Calculated properties

Compound & Case & Method & Distance between the Mo-Mo neighbours that the load stretches most (at the highest stress) [Å] & Radius of the largest void, to the nearest nucleus (at the highest stress) [Å] & Largest lateral slip between neighbouring atoms (at the highest stress) [Å] \\
\hline
Re substituting for Mo at the Σ3 (111)[1-10] symmetric tilt grain boundary in bcc Mo & one Re atom per 0.17 nm² of boundary, pulled along its normal at 0 K with the lateral lattice held, 30-site bicrystal 4.5 Å across at its narrowest with boundaries 14 Å apart, strain counted from the clean bicrystal's length & r2SCAN meta-GGA & 3.69 & 2.5 & 0.0 \\